DFT results

With HSE06@PBE, we obtain for Hg2GeSe4 (space group I-4) (+0.5% biaxial strain parallel to (100)) a computed minimum direct energy gap of 1.160 eV. Measurements on unstrained Hg2GeSe4 (low-temperature tetragonal, I-4) find a band gap of 1.17 eV.